Calculated properties

[r²SCAN+rVV10 with HSE06 band edges] P4/nmm TaMoN(001) contact on R3̄m Bi₂Se₃(0001) (remark: this method failed a lab check: a barrier's change between two metals on one substrate): hole barrier = 1.40 eV
[r²SCAN with HSE06 band edges] CoSi on amorphous ZrO2 (remark: a learned potential made the glass; doubtful): hole barrier = 3.80 eV
[r²SCAN with HSE06 band edges] Zr3Cd on amorphous SiO2 (remark: a learned potential made the glass; doubtful): hole barrier = 5.61 eV
[r²SCAN with HSE06 band edges] HfV on amorphous HfO2 (remark: a learned potential made the glass; doubtful): hole barrier = 4.25 eV
[r²SCAN with HSE06 band edges] CuNi on amorphous SiO2 (remark: a learned potential made the glass; doubtful): hole barrier = 5.05 eV
[r²SCAN with hybrid band edges] amorphous Ta0.7Sc0.3O2.2 on 4H-SiC (remark: a learned potential made the glass): hole barrier = 2.20 eV
[r²SCAN+rVV10 with HSE06 band edges] P4/nmm TaMoN(001) contact on Fm3̄m PbTe(100) (remark: this method failed a lab check: a barrier's change between two metals on one substrate): hole barrier = 1.10 eV
[r²SCAN with HSE06 band edges] AuHf/a-HfO₂ interface (remark: a learned potential made the glass; doubtful): hole barrier = 4.28 eV